Calculated properties

compound & system & method & remark & infrared intensity (per cell, field normal to the surface) [km/mol] \\
\hline
Q³ α-cristobalite SiO$_{2}$(101) surface (4.9 SiOH nm⁻²) & band of the skeletal bend at O bonded to C and Ru (mixed with the skeletal bend at Ru bonded to four O; one mode per cell) at the reacting site after the step O-Ru(C5H5)* + HCOOH → O-Ru(O2CH)* + CpH (earlier: RuCp2 binds at O-H and loses Cp as CpH), 1.6 nm² cell & GGA-PBEsol & not checked against measurements; the product may have lower forms & 15 \\